* adsorbed atomic H layer on the Pt(111) face, H at a coverage of 10.6 × 10¹⁸ atoms m⁻²: RPBE on rescaled rev-vdW-DF2 geometries (remark: the same calculation in rev-vdW-DF2 missed its lab check on pure metals) E_ads per H atom (reference ½ H2 gas, exothermic < 0) -0.30 eV
* adsorbed atomic H layer on the Ru(10-10) face, H at a coverage of 14.4 × 10¹⁸ atoms m⁻²: RPBE on rescaled rev-vdW-DF2 geometries (remark: the same calculation in rev-vdW-DF2 missed its lab check on pure metals) E_ads per H atom (reference ½ H2 gas, exothermic < 0) -0.39 eV